| formula | case | functional | remark | min E_seg vs. substitutional solute in bulk Al (E_seg < 0: segregation favored) [eV] |
|---|---|---|---|---|
| fcc Al Σ19(331)[1-10] STGB containing a solute Cu atom | area per solute atom of 0.87 nm² | PBEsol | the same calculation in r2SCAN missed its lab check | -0.40 |